Crystal	Space group	Theory	Result
MgSb2O6	P42/mnm	the study of doping limits (r2SCAN, against HSE06's band edges)	n-type Fermi-level pinning position below the conduction band edge -1.11 eV; p-type pinning energy relative to the VBM 1.17 eV
Ga₃AlN₄	Pm, no. 6	the study of doping limits (r2SCAN+rVV10, against HSE06's band edges)	n-type Fermi-level pinning position below the conduction band edge -0.84 eV; p-type pinning energy relative to the VBM 0.15 eV; larger of the doping-limit offsets EC − E_lim(n) and E_lim(p) − EV 0.15 eV
Ga₂Te₅	I4/m, no. 87	the study of doping limits (r2SCAN+rVV10, against HSE06's band edges)	n-type Fermi-level pinning position below the conduction band edge 0.29 eV; p-type pinning energy relative to the VBM 0.11 eV
Rb₂SnP₂	Ibam, no. 72	the study of doping limits (r2SCAN, against HSE06's band edges)	n-type Fermi-level pinning position below the conduction band edge -0.04 eV; p-type pinning energy relative to the VBM 0.18 eV
chalcopyrite AgAlSe2	I-42d	the study of doping limits (r2SCAN, against HSE06's band edges)	n-type Fermi-level pinning position below the conduction band edge 0.797 eV; p-type pinning energy relative to the VBM -0.15 eV
ilmenite-type CuVO₃	R-3, no. 148	the study of doping limits (r2SCAN, against HSE06's band edges)	n-type Fermi-level pinning position below the conduction band edge 0.23 eV; p-type pinning energy relative to the VBM 0.26 eV
Cd₇ZnTe₈	F-43m, no. 216	the study of doping limits (r2SCAN+rVV10, against HSE06's band edges)	n-type Fermi-level pinning position below the conduction band edge -0.16 eV; p-type pinning energy relative to the VBM -0.25 eV; lower of the n-type and p-type doping limits -0.25 eV
Mg₅TeSe₄	I-4m2, no. 119	the study of doping limits (r2SCAN, against HSE06's band edges)	n-type Fermi-level pinning position below the conduction band edge -0.643 eV; p-type pinning energy relative to the VBM 0.06 eV
tetragonal spinel LiZnNbO₄	-	the study of doping limits (r2SCAN, against HSE06's band edges)	n-type Fermi-level pinning position below the conduction band edge 0.51 eV; p-type pinning energy relative to the VBM 2.05 eV
Ge2Sb2Se5	P-3m1	the study of doping limits (r2SCAN+rVV10, against HSE06's band edges)	n-type Fermi-level pinning position below the conduction band edge 0.53 eV; p-type pinning energy relative to the VBM 0.03 eV; lower of the n-type and p-type doping limits 0.03 eV
Hg₃TeS₂	Cc, no. 9	the study of doping limits (r2SCAN+rVV10, against HSE06's band edges)	n-type Fermi-level pinning position below the conduction band edge -0.84 eV; p-type pinning energy relative to the VBM 0.08 eV
Cd2Si2SbAs3	C2	the study of doping limits (r2SCAN+rVV10, against HSE06's band edges)	n-type Fermi-level pinning position below the conduction band edge 0.00 eV; p-type pinning energy relative to the VBM -0.31 eV; lower of the n-type and p-type doping limits -0.31 eV
GaAlSb2	I-42d	the study of doping limits (r2SCAN+rVV10, against HSE06's band edges)	n-type Fermi-level pinning position below the conduction band edge 0.09 eV; p-type pinning energy relative to the VBM -0.66 eV; larger of the doping-limit offsets EC − E_lim(n) and E_lim(p) − EV 0.09 eV
Cd₂Zn₂Te₃Se	C2, no. 5	the study of doping limits (r2SCAN+rVV10, against HSE06's band edges)	n-type Fermi-level pinning position below the conduction band edge -0.11 eV; p-type pinning energy relative to the VBM -0.37 eV
chalcopyrite LiGaTe2	I-42d	the study of doping limits (r2SCAN, against HSE06's band edges)	n-type Fermi-level pinning position below the conduction band edge 0.85 eV; p-type pinning energy relative to the VBM 0.18 eV; lower of the n-type and p-type doping limits 0.18 eV
chalcopyrite LiAlTe₂	-	the study of doping limits (r2SCAN, against HSE06's band edges)	n-type Fermi-level pinning position below the conduction band edge 0.87 eV; p-type pinning energy relative to the VBM 0.29 eV; larger of the doping-limit offsets EC − E_lim(n) and E_lim(p) − EV 0.87 eV
Zn₃In₂Te₆	R3, no. 146	the study of doping limits (r2SCAN+rVV10, against HSE06's band edges)	n-type Fermi-level pinning position below the conduction band edge 0.48 eV; p-type pinning energy relative to the VBM 0.46 eV
cubic Li₃Sb	-	the study of doping limits (r2SCAN, against HSE06's band edges)	n-type Fermi-level pinning position below the conduction band edge 0.06 eV; p-type pinning energy relative to the VBM -0.86 eV
HgCd2O3	R-3m	the study of doping limits (r2SCAN, against HSE06's band edges)	n-type Fermi-level pinning position below the conduction band edge -1.44 eV; p-type pinning energy relative to the VBM 0.53 eV
Y₂MgTe₄	Fd-3m, no. 227	the study of doping limits (r2SCAN+rVV10, against HSE06's band edges)	n-type Fermi-level pinning position below the conduction band edge -0.747 eV; p-type pinning energy relative to the VBM 0.01 eV
CuPt-ordered GaAlAs2	R3m	the study of doping limits (r2SCAN, against HSE06's band edges)	n-type Fermi-level pinning position below the conduction band edge -0.34 eV; p-type pinning energy relative to the VBM -0.51 eV
Cu₂In₂Te₃S	C2, no. 5	the study of doping limits (r2SCAN, against HSE06's band edges)	n-type Fermi-level pinning position below the conduction band edge 0.09 eV; p-type pinning energy relative to the VBM -0.24 eV; lower of the n-type and p-type doping limits -0.24 eV
Hg₃S₂F₂	I2₁3, no. 199	the study of doping limits (r2SCAN+rVV10, against HSE06's band edges)	n-type Fermi-level pinning position below the conduction band edge 0.19 eV; p-type pinning energy relative to the VBM 1.51 eV; larger of the doping-limit offsets EC − E_lim(n) and E_lim(p) − EV 1.51 eV
Cu₂MgIn₂S₅	Cm, no. 8	the study of doping limits (r2SCAN+rVV10, against HSE06's band edges)	n-type Fermi-level pinning position below the conduction band edge 0.34 eV; p-type pinning energy relative to the VBM 0.18 eV; lower of the n-type and p-type doping limits 0.18 eV